First-principles data

amorphous InGaZnO₄ cooled from the melt at 3 K/ps, O atom (bonded to 1 In, 1 Ga and 1 Zn; 3.31 Å from the defect) at interstitial H (charge -1; as H on metal; nearest metals Zn at 1.6 Å, Zn at 1.8 Å, Ga at 3.0 Å, Zn at 3.4 Å and Zn at 3.4 Å) / r²SCAN (remark: not checked against measurements; a learned potential made the glass; usually not the lowest form at this charge; includes a lasting rearrangement of the glass; without the cell's charged background, about 0.2 eV higher per unit of positive charge; with the core hole its sign may differ) / initial-state O 1s binding-energy shift (relative to its element's mean in the defect-free film) -0.04 eV / initial-state O 1s binding-energy shift (relative to the same atom without the defect) 0.01 eV